First-principles data

DFT-r2SCAN predicts that Sc2InN3 [P63/mcm] has a heat of formation of -1.16 eV per atom.

r2SCAN+U+rVV10 gives Cr2Cu3F17 [C2/m] a heat of formation of -2.07 eV per atom.

r2SCAN+rVV10 predicts that InRhSb2 [P6_3/mmc] has a heat of formation of -0.17 eV per atom.

DFT-r2SCAN gives MgSnO3 [C2/m] (no spin) a heat of formation of -2.24 eV per atom.

r2SCAN+rVV10 gives CuNi3Ge4 [Pm] a heat of formation of -0.17 eV per atom.

DFT-r2SCAN predicts that AuZnF3 [P-1] has a heat of formation of -1.82 eV per atom.

DFT-r2SCAN predicts that ZnBe12Ba [Fm-3c] has a heat of formation of 0.10 eV per atom.

DFT-r2SCAN predicts that HfCa4As4 [P-43n] has a heat of formation of -1.30 eV per atom.

DFT-r2SCAN gives Sr3MnO4 [Pmmm] a heat of formation of -2.74 eV per atom.

DFT-r2SCAN predicts that Au5Ti3Sr [P2_1/m] has a heat of formation of -0.54 eV per atom.

DFT-r2SCAN gives CoK2O3 [Cmce] a heat of formation of -1.50 eV per atom.

DFT-r2SCAN predicts that FeY [R-3m] has a heat of formation of 0.14 eV per atom.

DFT-r2SCAN gives BaWCu2 [P-3m1] a heat of formation of 0.04 eV per atom.

DFT-r2SCAN predicts that Ag3Y [P4/mmm] (no spin) has a heat of formation of -0.18 eV per atom.

r2SCAN+U gives Fe17Rb14O32 [R32] a heat of formation of -1.75 eV per atom.

r2SCAN+rVV10 predicts that SrSbAs2 [C2/m] has a heat of formation of -0.70 eV per atom.

DFT-r2SCAN predicts that TaTiTbN4 [Pnma] has a heat of formation of -1.65 eV per atom.

DFT-r2SCAN gives Ga3Cu8Ti5 [P4/mmm] a heat of formation of -0.21 eV per atom.

r2SCAN+rVV10 gives Au2Se [P4/nmm] a heat of formation of 0.05 eV per atom.

r2SCAN+rVV10 gives K2SeI6 [P2_1/c] a heat of formation of -0.75 eV per atom.

r2SCAN+rVV10 gives Ag2GeO3 (silver metagermanate) [Pnma] (no spin) a heat of formation of -0.97 eV per atom.

DFT-r2SCAN gives K2TcB2O6 [R-3m] a heat of formation of -2.23 eV per atom.

r2SCAN+rVV10 predicts that P2Se3 [P21/c] has a heat of formation of -0.07 eV per atom.

DFT-PBEsol predicts that Ga4Pt2Sc [R-3m] has a heat of formation of -0.77 eV per atom.

r2SCAN+rVV10 gives SbS2F6 [P2_1/c] a heat of formation of -1.91 eV per atom.

DFT-HSE06 predicts that Ni5ZrO10B2 [Pmc2_1] has a heat of formation of -2.09 eV per atom.

r2SCAN+rVV10 gives Cu2MgAs2 [P-3m1] a heat of formation of -0.19 eV per atom.

DFT-r2SCAN predicts that Pd11Ni2Sr5 [R-3m] has a heat of formation of -0.52 eV per atom.

r2SCAN+rVV10 gives Sn2ZnCdSb4 [P3m1] a heat of formation of 0.06 eV per atom.

DFT-r2SCAN gives CuBiBaF7 [P2_1/c] a heat of formation of -2.86 eV per atom.

DFT-r2SCAN gives FeNbHf2 [P-3m1] (no spin) a heat of formation of 0.09 eV per atom.

DFT-r2SCAN predicts that RaCdO2 [I4/mcm] has a heat of formation of -1.84 eV per atom.